Computed values

We ran r2SCAN+D4 on CsV$_3$TeSe$_2$ (space group P2$_1$/m) and found that its theoretical density is 5.09 g/cc, its decomposition energy ΔE$_d$ (compound minus competing phases) is 35 meV/atom and its DOS at E$_F$ is 0.37 per eV per atom.